Compound; Case; Functional; Average Born effective charge of Ga [e]; Average Born effective charge of Hf [e]; Average Born effective charge of Zr [e]; Average Born effective charge of O [e]; Average Born effective charge of F [e]
Ga- and F-doped o-Hf0.5Zr0.5O2 (Pca2₁), Ga on 3.12% of cation sites and F on 1.56% of anion sites; stress-free, one quasi-random Zr16Hf15GaO63F cell; r2SCAN+rVV10; 3.57; 5.23; 5.32; -2.63; -1.57